Task: estimate the PBEsol on HSE06 geometries result for a silicon interstitial (Si_i) in 4H-silicon carbide (4H polytype, charge -1, spin 1/2, about C1 symmetry, nucleus: C with 4 Si at 1.87 to 1.92 Å, 2.66 Å from the atom with the most spin) (remark: this charge is never the stable one).
Answer: isotropic ¹³C hyperfine coupling a 24.6 MHz, axial ¹³C hyperfine coupling b (A∥ = a + 2b) 3.36 MHz and net spin on the atom (in its Voronoi cell) 0.044 electrons